DFT results

Calculations on orthorhombic Ti2Sb2TeSe (Imm2) (under 0.5 GPa) with PBEsol+DMFT yield a largest long-lived d-shell local moment in the paramagnetic state of 0.064 μB, a highest instantaneous on-site magnetic moment of the d electrons of 1.609 μB and a ratio of the quasiparticle effective mass to the band mass of 1.123.